compound; space group; case; functional; remark; surface energy [J/m^2]
Bi4CuSnIr7Te3Se8; R3; (0001) surface; r²SCAN; may be polar; 1.0
YPdSi2; Cmcm, #63; (021)-oriented surface; r²SCAN+rVV10; -; 1.5
HfTiO; Cmmm; (201) surface; r²SCAN; -; 1.7
K7Th6F31; R3, #146; (02-21)-oriented surface; r²SCAN; perhaps lowered by a distortion; 0.5
In2BiTe; P4/mmm, #123; (111)-oriented surface; r²SCAN+rVV10; -; 0.5
GaSiCN; R3m, #160; (01-15)-oriented surface; r²SCAN; may be polar; 3.1
KMg2BiSe; P21/c; (100) surface; r²SCAN+rVV10; -; 0.5
TaNb6Al; Pm-3; (321) surface; r²SCAN; -; 2.5